First-principles data

Task: estimate the DFT-LDA result for ReVSTe3 [P3m1] (at 4 GPa).
Answer: theoretical band gap Eg 0.00 eV

Experimentally, unstrained SnO2 (rutile, P42/mnm) has a band gap of 3.7 eV (0 K).
Task: estimate the HSE03 result for tin oxide (SnO2) [P6_222] (on the lattice of TiO2).
Answer: theoretical band gap Eg 3.66 eV